DFT results

Formula  Space group  Case  Theory  Remark  Result
WCu  P4/mmm, #123  -  GGA-PBE  -  a-axis length 2.646 Å; lattice constant c 4.029 Å; density 14.57 g/cm^3; mean distance to the closest neighbouring atom 2.646 Å; shortest nearest-neighbor distance 2.646 Å
ordered In0.75Ga0.25P(11-20) surface  R3m, #160  film thickness 8.2 Å  GGA-PBEsol  -  E_surf 0.7 J m⁻²
CdMgTe2  P3m1  (11-20) surface, 9.1 Å film  GGA-PBEsol  -  electron affinity (EA) 3.6 eV
RuGe  Pm-3m  (110) surface, 4.3 Å film  r2SCAN meta-GGA  doubtful: it includes the strain energy of another functional's geometry  E_surf 1.5 J m⁻²
TaNb2HfC3  R3m, #160  -  GGA-PBE  -  N(E) within ~0.4 eV of EF 0.436 states/eV per atom
CsMoFeP2  I-4m2  -  GGA-PBE  -  formation enthalpy -0.4 eV atom⁻¹
rutile vanadium(IV) oxide(001) surface  -  film thickness 5.6 Å  GGA-PBEsol  -  mean distance to the closest neighbouring atom 1.773 Å; slab thickness between the outermost nuclei 4.414 Å; shortest nearest-neighbor distance 1.739 Å
Sc5InN6  Cmmm, #65  substitutional carbon impurity at the nitrogen site (C_N) (site 3 of 4), 1/12 substitution  GGA-PBE  -  a-axis length 4.563 Å; b 13.78 Å; lattice constant c 4.544 Å; avg. dopant–NN distance (6 neighbors) 2.288 Å; change in average atomic volume 0.890 %
IrPdGe  P4/nmm, #129  substitutional lead impurity at the germanium site (Pb_Ge), 1/8 substitution  r2SCAN meta-GGA  -  substitutional energy 1.6 eV
AgCuNiSn  -  thin (110)-oriented layer, t ≈ 9 Å, outermost Sn atoms replaced with Sb  GGA-PBE  -  mean distance to the closest neighbouring atom 2.607 Å; thickness t measured between outermost atomic centres 7.502 Å; distance from a substituted site to the nearest host atom in the film 2.636 Å
LaYAl2O6  R32, #155  -  HSEsol  -  calculated largest energy gap near the Fermi level 6.163 eV; calculated electronic gap between occupied and empty levels 6.163 eV
potassium silicofluoride (K2SiF6)  -  thin (110)-oriented layer, thickness: approx. 12 Å  DFT-LDA  -  ionization potential (IP) 8.6 eV
Al4P2AsSb  R3m, #160  -  GGA-PBE  -  compression modulus 67 GPa
diphosphorus trisulfide (P2S3)  P-1, #2  -  PBE+D3(BJ)  -  electron effective mass m* 1.01 m₀
LiNiZn2  Fm-3m, #225  -  DFT-LDA  -  N(E) within ~0.4 eV of EF 0.372 states/eV per atom
HfZrO4  Pc  (010) surface, 5.0 Å film  HSE06@PBE  -  calculated min. direct gap 5.315 eV